We ran harmonic transition-state theory on optB88-vdW//rev-vdW-DF2 on CH2CH2OH* → CH2CHOH* + H* on Ru(0001) (remark: the same calculation in rev-vdW-DF2 missed its lab check on barriers) and found that its log10 of the forward rate constant in s⁻¹ at 200 °C is 8.3, its log10 of the forward rate constant in s⁻¹ at 300 °C is 9.1, its log10 of the forward rate constant in s⁻¹ at 400 °C is 9.7 and its log10 kb (s⁻¹ per site, unit coverages) at 300 °C is 5.7. We ran rev-vdW-DF2//r2SCAN+rVV10 on the reaction 1/2 H2(g) → H(surface) on initially clean Mo(110) after adsorption of 21.5 H atoms per nm² (cell area 0.84 nm²) (remark: r2SCAN+rVV10 missed its lab check) and found that its mean energy of reaction for building up this coverage from zero is -0.46 eV and its mean energy of reaction for raising the coverage from 14.3 per nm² to this value is 0.01 eV.